Simulation summary

| crystal | space group | case | method | remark | result |
|---|---|---|---|---|---|
| interstitial H in amorphous Ga2O3 | - | 180-atom sample no. 3 | r2SCAN + transition-state theory | a learned potential made the glass; the activation energy is too high, to judge by measurements | activation energy for defect diffusion (charge +1, 100–400 °C) 0.90 eV; common logarithm of the pre-exponential diffusion constant D₀ in cm² s⁻¹, charge state +1, 100 to 400 °C -2.1 |
| a-InGaZnO (In:Ga:Zn = 1:3:6) | - | Ga atom (bonded to 4 O; 3.40 Å from the defect) at an O vacancy holding one H (charge -1; as H on metal; the missing O was bonded to 2 Ga and 2 Zn; nearest metals Zn at 1.8 Å, Zn at 2.2 Å, Ga at 2.7 Å, Ga at 3.1 Å and Ga at 3.4 Å) | HSE06 on r2SCAN geometries | such values missed their lab check; a learned potential made the glass; it may ionize in a larger cell; metals trap two of the electrons, and in HSE06 such forms are almost never as stable as charge +1 | ⁷¹Ga quadrupolar coupling constant C_Q -21.8 MHz |
| gallium antimonide | - | H replacing Sb (H_Sb), neutral, off-site H, vacancy–interstitial-like, defect concentration 1×10²⁰ cm⁻³, 300 K, RTA | PBEsol (partly with r2SCAN force constants) + T-matrix and Boltzmann transport | the same calculation in r2SCAN missed its lab check; from a small supercell, whose images affect the defect strongly; the host's gap nearly or wholly closes in this functional; rough, as an atom is too loosely held to be harmonic | phonon frequency at 50% cumulative lattice thermal conductivity 0.74 THz; phonon MFP at 50% thermal conductivity accumulation 77 nm |
| the reaction Ta(CH3)3Cl2* → Ta(CH3)3Cl* + Cl* on Al-terminated Al3Ta(110) precovered with 3.6 CH3CH(CH2)CH3 per nm² | - | 1.4 nm² cell | rev-vdW-DF2 | this method missed its lab check on clean surfaces' barriers; the barrier may be too high, as the path starts above the reactants' lowest state; the saddle has no imaginary mode on a rigid slab; the layer rearranges into a higher form than its reference, and a lower one may exist; it binds differently on the clean surface | transition-state energy relative to that on the clean surface, both referenced to the gas phase 0.88 eV |
| an extra Ga atom in amorphous SiO2 of low density | - | charge +2, Fermi level at mid-gap, mean over cells' lowest sites | HSE06 on r2SCAN geometries | not checked against measurements; the glass is a bond-switching model | solution energy relative to an isolated Ga atom 1.50 eV |
| SiO2(101) (α-cristobalite, single SiOH: 4.9 nm⁻²) | - | O atom (in a molecule with no bond to the surface; bonded to H and C; accepting 2 H bonds from O, donating an H bond to O) of intact adsorbed tBuOH, adsorption density 0.61 nm⁻² | PBEsol ΔSCF on r2SCAN+rVV10 geometries | not checked against measurements | core-level O 1s binding-energy shift (relative to O bonded to H and C in gaseous tBuOH) 0.16 eV |
| TiN/o-Hf0.5Zr0.5O2/TiN stack in short circuit ((001)-oriented Pca2_1 film, Ti-terminated (111) electrodes) | - | 8 cation planes thick, ordered alloy, rock-salt TiN strained to fit the film, single domain, polarization counted from cubic fluorite, with Ge in place of all the outermost cations at its top interface, at the top electrode | r2SCAN+rVV10 | this method missed its lab check; an interface reacted; includes any change in the interface's bonding | change in the interfacial barrier E_C − E_F on ferroelectric switching (P away from minus toward the electrode) 0.63 eV; eff. screening length 0.062 angstrom |
| the reaction H2* → 2 H* on Ir(211) precovered with 2.2 hfac per nm² | - | 1.82 nm² cell, hfac: hexafluoroacetylacetonate | harmonic transition-state theory on rev-vdW-DF2 | this method missed its lab check on clean surfaces' barriers; any barrier to entering the layer is left out; the saddle is mainly another motion than the bond's breaking | log₁₀ of the reaction probability per gas-surface collision at 300 °C, without blocking by the layer 0.0 |
| wurtzite GaN | P63mc | Al on Ga's site next to Mg on Ga's site, charge 0, spin 1/2, about C1 symmetry, nucleus: Ga with 4 N at 1.90 to 1.96 Å, 1.9 Å from the atom with the most spin | hybrid DFT (HSE06) | may not be the lowest state of this charge; not fully relaxed; the cell is far too small for this state; the isotropic part lacks core polarization | smallest-magnitude principal value of the ⁶⁹Ga hyperfine tensor -33.7 MHz; ⁶⁹Ga principal hyperfine coupling constant (second largest in magnitude) -36.5 MHz; ⁶⁹Ga principal hyperfine coupling constant (largest in magnitude) -37.0 MHz |
| AlH(CH3)I* dissociating to AlHI* + CH3* on Al/Cu-terminated η2 CuAl(001) in the b < c < a axis convention | - | - | RPBE//rev-vdW-DF2 | - | transition-state energy relative to the adsorbed reactant 0.75 eV; transition-state level on the energy profile, with the gas-phase reactant as zero -0.69 eV |
| CHCHCHC* + O* → CCHCHC* + OH* on Pt(111) | - | - | r2SCAN+rVV10//rev-vdW-DF2 | not checked against measurements | reaction energy with each species adsorbed separately -0.24 eV |
| dititanium nitride | P4_2/mnm, #136 | Bi diffusing by the vacancy mechanism, substitutional on the Ti site, paired with V_Ti | DFT (r2SCAN) | - | μ(Bi) at the transition state 0.02 μ_B; defect relaxation volume in the saddle-point configuration 3.3 Å³; shortest Bi-Ti interatomic distance at the saddle point 2.73 angstrom; shortest Bi-N interatomic distance at the saddle point 2.75 angstrom |
| monoclinic hafnia | P2_1/c, #14 | C replacing O adjacent to Ta replacing Hf (C_O–Ta_Hf), energetically preferred configuration in each charge state | DFT (r2SCAN) | the supercell may bias an open shell's anisotropy; not checked against measurements | lowest principal value of the force dipole tensor at defect charge q = -2, Fermi level at the top of the valence band (positive when it dilates the crystal) 1.6 eV; elastic dipole tensor, middle principal component, q = -2, E_F at VBM, positive if the defect expands the lattice 4.6 eV; largest principal value of the elastic dipole tensor in charge state -2 with the Fermi level at the VBM (positive for lattice expansion) 13.3 eV |
| Al diffusion along the Mo(110)/β-Si3N4(0001) coincidence interface | - | 15:2 surface unit cells, twist angle 19.5°, in-plane strain in Si3N4 of 3.6% and 1.5% | DFT (PBEsol) | the same calculation in r2SCAN missed its lab check; an idealized interface | activation energy for migration of the Al–vacancy pair on Mo sites along [-111] 2.80 eV; activation energy for migration of the Al–vacancy pair on Mo sites along [1-12] 2.80 eV; migration activation energy E_m of interstitial(cy) Al parallel to [-111] 3.15 eV; migration activation energy E_m of interstitial(cy) Al parallel to [1-12] 2.97 eV |
| gallium zinc oxide (amorphous, 5 Ga per 1 Zn) | - | Ga atom (neighbours O at 1.81, 1.85 and 1.85 Å; H at 1.62 Å; nearest metal Ga at 3.09 Å; 1.62 Å from the defect) at an O vacancy holding two H (charge 0; as two H on metals; the missing O was bonded to 3 Ga; nearest metals Ga at 1.8 Å, Ga at 2.1 Å, Ga at 2.2 Å, Ga at 3.1 Å and Zn at 3.4 Å) | HSE06 on r2SCAN geometries | such values missed their lab check; a learned potential made the glass | ⁷¹Ga quadrupolar coupling constant C_Q -10.3 MHz; asymmetry parameter of the nuclear quadrupole interaction 0.74 |
| clean TiN(100) | - | intact adsorbed RuCpEt(CO)2, adsorption density 0.86 nm⁻² | r2SCAN on r2SCAN+rVV10 geometries | - | work function of the adsorbate-covered surface 2.95 eV |
| clean InP(001)-2×4 with mixed dimers | - | reaction Bi(CH3)3(g) → Bi(CH3)2* + CH3* (dissociative adsorption; Bi(CH3)2 goes to the In atom and CH3 to the P atom) at the two atoms of one dimer (bare In and bare P), lateral cell size 2.77 nm² | r2SCAN+rVV10 | not checked against measurements | reactant E_ad (negative for exothermic adsorption) -0.62 eV; ΔE from reactants at infinite separation to product -1.34 eV |
| indium gallium oxide (amorphous, 1 In per 5 Ga) | - | In atom (bonded to 6 O at 2.10 to 2.31 Å), defect-free, melt-quenched sample 6 | DFT (r2SCAN) | such values missed their lab check, which had only other elements; a learned potential made the glass; the sign means little, as η is near 1 | quadrupole coupling constant C_Q of ¹¹⁵In -156 MHz; asymmetry parameter of the nuclear quadrupole interaction 0.90 |
| the aqueous reaction CH3C(O)OOH + Si(OH)3(Si(GeH3)2(SiH3)) → CH3COOH + Si(OH)3(OSi(GeH3)2(SiH3)) | - | undissociated molecules at 1 mol/L in pure water, no explicit solvent | ωB97M-V/C-PCM//B3LYP-D4 | checked against only a few measurements | Δ_rG(25 °C) -512.1 kJ/mol |
| a-InGaZnO (In:Ga:Zn = 1:3:2) | - | Ga atom (bonded to 4 O; to 6 O without the defect; 2.25 Å from the defect) at an O vacancy with one H 2.5 Å away (charge -1; as H on metal; the missing O was bonded to 2 In, 1 Ga and 1 Zn; the metals nearest to the vacant site are In at 1.8 Å, In at 1.9 Å, Ga at 2.3 Å, Zn at 2.5 Å and Zn at 3.7 Å) | LAK on r2SCAN geometries | such values missed their lab check; a learned potential made the glass; metals trap two of the electrons, and in HSE06 such forms are almost never as stable as charge +1 | ⁷¹Ga quadrupolar coupling constant C_Q 29.9 MHz |
| a-InGaZnO (In:Ga:Zn = 3:1:1) | - | In atom (bonded to 5 O; 3.46 Å from the defect) at interstitial H (charge -1; as H on metal; nearest metals In at 1.8 Å, In at 1.9 Å, In at 3.1 Å, In at 3.3 Å and Ga at 3.4 Å) | DFT (r2SCAN) | not checked against measurements; a learned potential made the glass; usually not the lowest form at this charge; without the cell's charged background, about 0.2 eV higher per unit of positive charge; with the core hole its sign may differ | initial-state In 1s core-level binding energy shift relative to the In average in the defect-free film 0.04 eV; initial-state In 1s core-level binding energy shift relative to the same atom in the defect-free structure -0.14 eV |
| pyrrole adsorbed on Si(111), with one H on each top Si atom | - | coverage 0.87 per nm², intact | HSE06-D3//r2SCAN+rVV10 | not checked against measurements | E_ads (negative for stable adsorption) -0.40 eV |
| H interstitial in an amorphous In-Sn mixed oxide (In:Sn = 5:1 by moles of metal) | - | 155-atom model no. 1 | r2SCAN + transition-state theory | a learned potential made the glass; the activation energy is too high, to judge by measurements on In-Ga-Zn oxides | activation energy for defect diffusion (charge +1, 100–400 °C) 1.22 eV; common logarithm of the pre-exponential diffusion constant D₀ in cm² s⁻¹, charge state +1, 100 to 400 °C -2.0 |
| OH-treated Ga dangling bond (N3 back-bonded) near the SiO2/Al0.25Ga0.75N interface on the polar faces | - | in the Al0.25Ga0.75N layer, 0.6 Å from its metal-polar (0001) boundary with SiO2 (interface 1) | DFT (r2SCAN) | one site in one model; the site was built around H, so may be tight; a lower structure may be missing; the passivant also bonds to other atoms; not checked against measurements | reaction energy for passivation exchanging atoms with gas-phase O2 and H2, Fermi level at mid-gap of Al0.25Ga0.75N, exothermic negative -3.38 eV; reaction energy for defect + H2O → passivated defect + 1/2 H2 (negative if exothermic), Fermi level at midgap of Al0.25Ga0.75N -0.89 eV |